Simulation summary

formula, case, theory, remark, result
"SnS2 under ZrSSe (Se-Zr-S from the bottom), AbC AcB-stacked bilayer", "bottom-up stacking notation, uppercase anions, strained into a commensurate 1×1 cell", optB86b-vdW, not checked against measurements; sensitive to the choice of valence shells, van der Waals gap (distance between facing atomic planes) 3.045 Å
a bilayer of GaSe-type GaInS2 (S-In-Ga-S from the bottom) on SnS2 in AbC AccA stacking, "sites lettered from the bottom, anions in capitals, strained to a common lattice", LDA, not checked against measurements, van der Waals gap (distance between facing atomic planes) 2.839 Å; electrostatic potential offset between vacuum plateaus (top minus bottom) 456.2 mV; rigid-layer shear (C) mode frequency 18.8 cm^-1; interlayer breathing mode of rigid layers 32.0 cm^-1
a parallel bilayer of CdI2 in AbC AbC stacking, "sites lettered from the bottom, anions in capitals", rev-vdW-DF2, not checked against measurements; sensitive to the choice of valence shells, van der Waals gap (distance between facing atomic planes) 3.412 Å
antiparallel-stacked GeI2 bilayer in the AbC AcB configuration, "stacking listed bottom to top, anions in uppercase", r2SCAN+rVV10, -, van der Waals gap (distance between facing atomic planes) 3.468 Å; rigid-layer shear (C) mode frequency 11.6 cm^-1; interlayer breathing mode of rigid layers 23.6 cm^-1
an antiparallel bilayer of MoGe2N4 in AbBcBbA BaAcAaB stacking, "sites lettered from the bottom, anions in capitals", rev-vdW-DF2, not checked against measurements, van der Waals gap (distance between facing atomic planes) 2.801 Å; rigid-layer shear (C) mode frequency 20.7 cm^-1; interlayer breathing mode of rigid layers 29.0 cm^-1
Janus MoSSe homobilayer with atomic sequence S-Mo-Se-Se-Mo-S and stacking sequence AbA BcB from bottom to top, "-2% in-plane biaxial strain, sites labeled bottom to top, uppercase for anions and lowercase for cations", LDA, not checked against measurements, van der Waals gap (distance between facing atomic planes) 3.152 Å; electrostatic potential offset between vacuum plateaus (top minus bottom) -39.3 mV; rigid-layer shear (C) mode frequency 19.9 cm^-1; interlayer breathing mode of rigid layers 31.0 cm^-1; VB splitting at K (top two bands) 49 meV; average electrostatic potential at the top-layer atoms relative to the bottom-layer atoms -34.8 mV
bilayer of GaSe-type Ga2SSe (Se-Ga-Ga-S from the bottom) on GaS in AbbA BccB stacking, "bottom-up stacking notation, uppercase anions, strained into a commensurate 1×1 cell", rev-vdW-DF2, not checked against measurements; sensitive to the choice of valence shells, van der Waals gap (distance between facing atomic planes) 3.215 Å
bilayer of PtSSe (S-Pt-Se from the bottom) in AbC AbC stacking, "stacking listed bottom to top, anions in uppercase", rev-vdW-DF2, not checked against measurements; sensitive to the choice of valence shells, van der Waals gap (distance between facing atomic planes) 2.533 Å
a bilayer of PtSSe (Se-Pt-S from the bottom) on GaS in AbbA BaC stacking, "sites lettered from the bottom, anions in capitals, strained to a common lattice", rev-vdW-DF2, not checked against measurements; sensitive to the choice of valence shells, van der Waals gap (distance between facing atomic planes) 3.163 Å
a bilayer of ZrSSe (S-Zr-Se from the bottom) in AbC AcB stacking, "sites lettered from the bottom, anions in capitals", optB86b-vdW, not checked against measurements; sensitive to the choice of valence shells, van der Waals gap (distance between facing atomic planes) 3.045 Å
"antiparallel (AP) GaSe-type InS on ZrSe2, stacked AbC AccA from bottom to top", "bottom-up stacking notation, uppercase anions, strained into a commensurate 1×1 cell", optB86b-vdW, not checked against measurements; sensitive to the choice of valence shells, van der Waals gap (distance between facing atomic planes) 3.000 Å
bilayer of H-MoSeTe (Se-Mo-Te from the bottom) in AbA BcB stacking, "stacking listed bottom to top, anions in uppercase", rev-vdW-DF2, not checked against measurements; sensitive to the choice of valence shells, van der Waals gap (distance between facing atomic planes) 3.254 Å
"PtSe2 under PtSSe (Se-Pt-S from the bottom), AbC AcB-stacked bilayer", "bottom-up stacking notation, uppercase anions, strained into a commensurate 1×1 cell", rev-vdW-DF2, not checked against measurements; sensitive to the choice of valence shells, van der Waals gap (distance between facing atomic planes) 2.876 Å
a bilayer of BiTeCl (Te-Bi-Cl from the bottom) on BiTeCl (Cl-Bi-Te from the bottom) in AcB CbA stacking, "sites lettered from the bottom, anions in capitals", rev-vdW-DF2, not checked against measurements; sensitive to the choice of valence shells, van der Waals gap (distance between facing atomic planes) 3.269 Å
bilayer of WSiGeN4 (N-Si-N-W-N-Ge-N from the bottom) on MoSi2N4 in AbBcBbA BaAcAaB stacking, "bottom-up stacking notation, uppercase anions, strained into a commensurate 1×1 cell", rev-vdW-DF2, not checked against measurements, van der Waals gap (distance between facing atomic planes) 2.877 Å; electrostatic potential offset between vacuum plateaus (top minus bottom) -548.9 mV; rigid-layer shear (C) mode frequency 22.8 cm^-1; interlayer breathing mode of rigid layers 31.0 cm^-1
bilayer of α-In2Se3-type Ga2Te3 (fourfold side down) in AbBcA BaAcB stacking, "stacking listed bottom to top, anions in uppercase", LDA, "not checked against measurements; rough, as the gap is nearly or fully closed; a layer's own planes slip at some shifts, so it may keep its form only by symmetry", van der Waals gap (distance between facing atomic planes) 3.131 Å; electrostatic potential offset between vacuum plateaus (top minus bottom) -890.8 mV; rigid-layer shear (C) mode frequency 12.9 cm^-1; interlayer breathing mode of rigid layers 22.1 cm^-1
a bilayer of H-MoSTe (S-Mo-Te from the bottom) in AbA BaB stacking, "sites lettered from the bottom, anions in capitals", optB86b-vdW, "not checked against measurements; rough, as the gap is nearly or fully closed; sensitive to the choice of valence shells", van der Waals gap (distance between facing atomic planes) 3.213 Å
bilayer of CdI2-type ZnBr2 on SnS2 with parallel layers in AbC/AbC stacking, "bottom-up stacking notation, uppercase anions, strained into a commensurate 1×1 cell", LDA, not checked against measurements, van der Waals gap (distance between facing atomic planes) 2.997 Å; electrostatic potential offset between vacuum plateaus (top minus bottom) 167.4 mV; rigid-layer shear (C) mode frequency 17.4 cm^-1; interlayer breathing mode of rigid layers 30.8 cm^-1
parallel-aligned van der Waals bilayer of MoSi2N4 with an AbBcBbA bottom layer and a BcCaCcB top layer, "compressive normal stress of 2 GPa across the layers, letters run bottom to top, capital letters denote anions", LDA, not checked against measurements, van der Waals gap (distance between facing atomic planes) 2.801 Å; electrostatic potential offset between vacuum plateaus (top minus bottom) 213.9 mV; rigid-layer shear (C) mode frequency 22.3 cm^-1; interlayer breathing mode of rigid layers 40.7 cm^-1; average electrostatic potential at the top-layer atoms relative to the bottom-layer atoms 208.6 mV